Computed values

According to HSE06-D3(BJ)//r²SCAN+rVV10, the ligand transfer F* + Si(CH3)4 → CH3* + SiF(CH3)3, which hands CH3 to a top Zr atom (originally bonded to 6 F) on β-ZrF₄ (1̄11) surface (1.80 nm² cell) (remark: r2SCAN+rVV10 missed its lab check on barriers) has a barrier height measured from the adsorbed state of 1.98 eV, a relative energy of the transition state, with the separated reactants as zero of 1.43 eV, a reverse activation energy from the adsorbed products of 1.44 eV and an overall barrier including desorption (largest rise from any state to a later one) of 1.98 eV.
At the scalar-relativistic Hartree-Fock level, the oxygen–vanadium neutral-atom pair in isolation (lowest electronic state found, head-on collision, by centre-of-mass energy) (remark: not checked against measurements) shows a distance of closest approach at 1000 eV of 0.3661 Å and a distance of closest approach at 3000 eV of 0.226 Å.
According to ωB97X-D3(BJ), gas-phase ligand exchange between RuCl₄ and AlH₃ to form RuHCl₃ and AlH₂Cl (remark: a ground state's spin is unsure) has an interatomic distance R(Ru-H) of the newly created bond in the first product of 1.52 Å, a Mayer bond order of the new Ru-H bond in the first product of 0.95 and a Hirshfeld charge of Ru in the first product of 0.44 e.
According to PBE0-D3(BJ) on r²SCAN+rVV10 geometries, the reaction Si-C + HF → Si-F + H-C of one molecule with one Si-C bond in hydrogenated amorphous silicon carbide (a-SiC:H, 42 at.% H, Si₄₀C₄₄H₆₀ cell) (at one 1.95 Å bond picked as typical, with the attacked Si bonded to 1 H and 3 C, and the leaving C to 4 Si at angles of 108°, 109° and 110° to the bond) (remark: the glass is a bond-switching model) has a calculated E_LUMO − E_HOMO at Γ for the starting cell without the molecule of 4.47 eV, a calculated band gap Eg of the simulation cell (Γ point, pre-reactive complex) of 4.46 eV and a calculated Eg(Γ) of the product cell of 4.46 eV.
According to LAK on r²SCAN geometries, a Zn atom (bonded to 4 O; 2.35 Å from the defect) at an O vacancy holding one H (charge -1; as H on metal; the missing O was bonded to 1 In, 1 Ga and 2 Zn; nearest metals In at 1.7 Å, In at 2.1 Å, Zn at 2.2 Å, Ga at 2.7 Å and Zn at 3.2 Å) in amorphous InGaZnO_x (In/Ga/Zn molar ratio 1/1/2) (remark: such values missed their lab check; a learned potential made the glass; metals trap two of the electrons, and in HSE06 such forms are almost never as stable as charge +1; includes a lasting rearrangement of the glass) has a ⁶⁷Zn C_Q of 30.3 MHz.
At the rev-vdW-DF2//r²SCAN+rVV10 level, EtOH adsorbed on Si0.5Ge0.5(100)-(2×1), with one Cl on each dimer atom (coverage 0.82 per nm², intact) (remark: not checked against measurements; one random arrangement of the alloy) shows an adsorbate binding energy Eb (more negative = stronger binding) of -0.32 eV.
At the PBEsol on r²SCAN+rVV10 geometries level, Al substituting for Zr paired with an O vacancy at the 180° domain wall on (100) in polar orthorhombic (Pca2₁) ZrO₂ (with the tetragonal pattern kept and the polar layers in register, charge +1, defect at (0, 0, 0) and (0.25, -0.25, 0.25) of the non-polar parent's cell, 3-fold O site, one defect per 51 Å² of wall, wall moving with oxygen staying in its cation tetrahedron) (remark: not checked against measurements; the defect partly reverses its neighbours; the wall slides freely from some places; the fixed cell favours places midway through a step; depends on the cell's width; only estimated from the clean wall's barrier; uncorrected for its images' field, which can attract the wall) shows an overall migration barrier of the domain wall past the defect in the easier direction of 0.383 eV and an overall energy barrier for the domain wall to pass the defect, harder direction of 0.611 eV.
According to HSE06 on r²SCAN+rVV10 geometries, ferroelectric Pca21-phase Hf₀.₇₅Zr₀.₂₅O₂ with uncompensated V_O (3.12% of O sites) (stress-free, one quasi-random Hf24Zr8O62 cell, uniform polarization reversal with oxygen crossing the cation planes, through Pbcm) (remark: not checked against measurements) has a polarization switching barrier of 174.7 meV per formula unit.